| Formula | Space group | Method | Result |
|---|---|---|---|
| ordered SrTe0.25Se0.75 | P4/mmm, No. 123 | DSH | calculated lowest direct band-gap energy E_dir 3.399 eV |
| AlBa3O5 | I4/mcm, No. 140 | HSE06 | E_form -2.56 eV per atom |